DFT results

CaTlTeI (R3m), neutral Va_Te defect, 28-atom cell
functional: HSE06
computed maximum gap around the Fermi energy: 1.437 eV
computed E_gap (HOMO-LUMO): 1.251 eV

V4Ga3Si5 (P1)
functional: PBEsol
heat of formation: -0.19 eV per atom

sodium nickel dioxide (NaNiO2) (Pmmn), (010) surface plane, 6.8 Å film
functional: HSE06
remark: doubtful: the run may have ended in a false, metastable or unconverged electronic or spin state
ionization energy: 5.64 eV

MgAgP(110) surface (F-43m), 10.7 Å film
functional: TASK
ionization energy: 3.96 eV

Ca3CrN3 (Cmcm), (001) surface, 12.5 Å film
functional: PBEsol
surface energy γ: 0.85 J m⁻²

Ti2NbMo5 (I4/mmm), neutral Mo_Nb defect, 32-atom cell
functional: r2SCAN
average outward displacement of the defect's nearest neighbors: -0.026 Å
maximum change in position of a host atom: 0.026 Å

Ti3Fe2Pd (P4/mmm)
functional: PBEsol
frequency of the lowest Γ-point optical mode (negative values denote imaginary frequencies): 73.38 cm-1

Pb2Ca2SbBiS (I4mm)
functional: LDA
hole effective mass mh* harmonically averaged over directions: 0.209 m0

Y6Cu6InGe2 (C2/m)
functional: MS-B86bl
remark: doubtful: it includes the strain energy of another functional's geometry
heat of formation: -0.46 eV per atom

HfSTe (Pm), sheet, 1 layer
functional: r2SCAN+D3(BJ)
remark: doubtful: the cells may differ in a second way, such as a distortion that only some of them made, so their differences needn't come from the stated change
ionization energy: 5.07 eV

PtGeSe (Pca21)
functional: LDA
remark: doubtful: it includes the strain energy of another functional's geometry
heat of formation: -0.55 eV per atom

Sr2Ir4GeSb3 (P-4m2), neutral Ge_Ir defect (site 3 of 3), 30-atom cell, from the pure elements
functional: r2SCAN
formation energy E_f: 1.17 eV

Ruddlesden–Popper Sr4Cr3O10, N_O defect (site 2 of 4), 5% N
functional: PBEsol
remark: not the ground state
N(E) within ~0.4 eV of EF: 0.435 states/eV per atom
spin polarization ratio near the Fermi energy: 76.01 %
total spin magnetic moment of the cell: 10.61 μ_B
largest on-site spin moment: 1.684 μ_B

L12 TaCo3 (Pm-3m), Mo substituting for Ta, 1 in 8
functional: r2SCAN
N(E) within ~0.4 eV of EF: 0.789 states/eV per atom

Fr2TlTaO4 (Imm2), neutral Va_Ta defect, 32-atom cell
functional: HSE06
computed maximum gap around the Fermi energy: 2.503 eV
computed E_gap (HOMO-LUMO): 2.503 eV
total spin magnetic moment of the cell: 5 μ_B
largest on-site spin moment: 1.486 μ_B

TaNi4Ga (C2/m)
functional: PET-OMat-S (machine-learned potential)
heat of formation: -0.28 eV per atom